First-principles data

Within r²SCAN+U shifted to the HSE06 gap, LiNiPt<sub>2</sub>O<sub>6</sub> (space group C2/m) is found to have a calculated energy difference ΔE (absorption onset minus band gap) of 0.18 eV, a lowest photon energy with direct absorption coefficient α<sub>dir</sub> ≥ 10 μm⁻¹ of 2.23 eV, a 589 nm absorption coefficient due to k-conserving transitions of 0.00 per μm and an ideal solar cell efficiency for a 0.5 μm thick absorber with direct absorption only of 16.0 %. Within r²SCAN+rVV10, zinc-blende InAs (space group F-43m) is found to have a density-of-states mass of conduction electrons of 0.014 m₀, a CB effective density of states at 300 K of 4.2e+16 cm⁻³, a splitting between the lowest and second-lowest conduction bands of 3.99 eV, an effective mass of a hole (m*<sub>h</sub>) of 0.43 m₀, a density of states effective mass of holes of 1.3 m₀ and an effective valence band density of states (300 K) of 3.8e+19 cm⁻³. As measured, InAs (F-43m) has a hole mass of 0.41 m_e (zincblende, 300 K). Within DFT (r2SCAN), Ti2Pt2GaBi (space group I-42d) is found to have a mean net atomic charge of Ti from Bader analysis of 1.53 e, a mean net atomic charge of Pt from Bader analysis of -1.74 e, a mean net atomic charge of Ga from Bader analysis of 0.40 e and a mean net atomic charge of Bi from Bader analysis of 0.01 e. Zr<sub>4</sub>N<sub>5</sub> (space group I4/m) was studied in DFT (r2SCAN), where its CIE L* equals 58, its a* coordinate in CIELAB color space equals -6, its b* equals -11 and its CIELAB chroma C* equals 12.